## the aqueous oxidation of the Ge-Ge bond of GeH2(GeH3)-GeH3 (a cluster model of germanium) by H2O2, 3 further explicit waters, etchant at 1 mol/L, one-step oxidation
ωB97M-V/SMD//B3LYP-D4 results
remark: this method missed its lab check; B3LYP-D4 and ωB97M-V disagree, so the saddle may be misplaced; probably too high, as this functional overestimates saddles with a long O-O bond; ωB97M-V's barriers for Ge and SiGe are far above those from measured etch rates
ΔG‡(25 °C, largest rise from reactants or any earlier minimum): 179.5 kJ mol⁻¹
log10(k_Eyring/s⁻¹) per bond at 25 °C with 1 mol/L etchant: -18.7
log10 of the dilute-limit bimolecular TST rate constant per bond in M⁻¹ s⁻¹ at 25 °C: -18.7

## oxygen vacancy near the a-ZrO₂/a-Al₂O₃ interface, distance to interface 1 = 3.0 Å, in a-Al₂O₃, Al coordination number 3
TASK results
remark: one site in one model; not converged with the cell's size; a lower structure may be missing; the same calculation in HSE06 missed its lab check
spacing of the (q/q−1) and (q+1/q) charge transition levels, U_eff = ε(q/q−1) − ε(q+1/q), at q = +1: -0.76 eV

## formation of [Zn(NH₃)₅]²⁺ from [Zn(NH₃)₄]²⁺ and NH₃ in water
LC-ωPBE-D3(BJ)/SMD//B3LYP-D4 with no outer waters results
remark: the same calculation in ωB97M-V/SMD missed its lab check; the method's mean absolute error on like measurements is 8.8 log units
log10 K_assoc at T = 25 °C: -1.9

## the aqueous cleavage of the Si-N bond of Si(OH)3-NHSiH3 (a cluster model of silicon nitride) by H2SO4, 3 further explicit waters, etchant at 1 mol/L, its parts already together, associative path
r²SCAN-D4/SMD//B3LYP-D4 results
remark: this method missed its lab check; the change with temperature is unreliable; ωB97M-V's Si-N barriers are far below those from measured etch rates
log10 of the pseudo-first-order Eyring rate constant per bond in s⁻¹ at 80 °C and 1 mol/L preassociated etchant: 7.3
log10 of the pseudo-first-order Eyring rate constant per bond in s⁻¹ at 160 °C and 1 mol/L preassociated etchant: 6.3

## S substituting for Al at the Σ3 (112)[11̄0] symmetric tilt grain boundary in RuAl with the CsCl structure, substitutional at the most compressed Al site, one solute per 0.87 nm²
r2SCAN results
remark: not checked against measurements; the host has moments that may be an artifact
solute binding energy relative to a substitutional site in bulk RuAl, negative if bound: 0.13 eV

## 1,2,4-triazole adsorbed on β-Si3N4(0001) with 6.0 F and 6.0 NH per nm², 0.67 intact molecules per nm²
r²SCAN+rVV10 results
minimum H-bond length, adsorbate N-H···F (H···acceptor distance): 2.00 Å
largest change in d(C–N) from the free to the adsorbed molecule: -0.005 Å
largest change in d(N–H) from the free to the adsorbed molecule: 0.004 Å
largest change in d(N–N) from the free to the adsorbed molecule: 0.003 Å

## reaction ScCp2Cl(g) + 11/2 [AlH(CH3)2]2(g) → Al3Sc(s) + 2 AlCp(g) + 5 Al(CH3)3(g) + AlCl(g) + 2 H2(g) + 7 CH4(g)
RPBE//rev-vdW-DF2 results
remark: this method missed its lab check, putting depositions too far uphill
ΔE_elec of reaction: 1.91 eV
free energy of reaction, ΔGr, at 200 °C and a partial pressure of 1 bar for each gas: -4.42 eV
free energy of reaction, ΔGr, at 300 °C and a partial pressure of 1 bar for each gas: -5.73 eV
free energy of reaction, ΔGr, at 400 °C and a partial pressure of 1 bar for each gas: -7.02 eV

## structural model 3 of SiO₂ on (001)-oriented Si, Si atom (bonded to 2 O at 1.62 to 1.85 Å and 2 Si at 2.34 to 2.38 Å; 4.3 Å from the defect's centre; 0.8 Å into the Si from the interface) at a Si vacancy (charge +1; spin moment 1 μB; 0.6 Å into the Si from the interface) in a stack
HSE06 ΔSCF results
remark: atoms' shifts narrowly missed their lab check; one small model of the interface; the mean of any spin-split line; includes a wider rearrangement of the stack; atoms move off their sites; not converged with the cell's size; the frozen core made Si's shifts 12% too large in test molecules
silicon 2p core-electron binding energy relative to its average inside the Si with the defect absent: 2.74 eV

## hydroxylated (001) face of anatase-phase TiO₂ bearing 4.7 terminal OH groups per square nanometer, N atom (in C6H6N; bonded to H and C, and to Ti of the surface) of the adsorbed product of the step OH* + aniline → NHPh* + H2O, surface concentration Γ = 0.78 nm⁻²
r²SCAN+rVV10 results
remark: the real surface's full reconstruction is left out; the product may have lower forms
N–H bond length: 1.02 Å
N–C bond length: 1.38 Å
r(N_ads–Ti_surf): 1.90 Å
height z (z = 0 at the top heavy atom of the adsorbate-free surface): 0.2 Å

## freestanding ZrO₂ membrane with (010) faces and 6 cation layers, derived from the monoclinic P21/c polymorph, surface substitution 3 O → 2 N, coverage 1 per 27 Å² on each side
r²SCAN+rVV10 results
remark: not checked against measurements
vertical distance from cation layer 1 to cation layer 2, counted from the surface and averaged over the upper and lower faces: 2.463 Å
vertical distance from cation layer 2 to cation layer 3, counted from the surface and averaged over the upper and lower faces: 2.623 Å
vertical distance from cation layer 3 to cation layer 4, counted from the surface and averaged over the upper and lower faces: 2.618 Å

## H-passivated GaN(0001), except at the reaction site, reaction Al(CH3)3(g) + NH2* → NH(Al(CH3)2)* + CH4(g) (exchange with a surface group; the two bonds swap partners) at a surface Ga atom, 3/4 ML H, with an H-terminated Ga neighbour, 1.05 nm² supercell
r²SCAN+rVV10 results
remark: other bonds change too; the surface rearranged as it relaxed
R(Al-N) in the transition-state geometry, new bond: 1.84 Å
R(C-H) in the transition-state geometry, new bond: 1.39 Å
transition-state interatomic distance of the Al–C bond broken in the reaction: 2.14 Å
transition-state interatomic distance of the N–H bond broken in the reaction: 1.43 Å
lower limit of the transition-state imaginary frequency: 1349 1/cm

## interstitial O at the (111) twin boundary in MnP-type NiSi, 0.88 solute atoms per nm²
RPBE results
remark: not checked against measurements
ΔE_seg, most stable site, referenced to the like site in bulk NiSi (negative for binding): -1.77 eV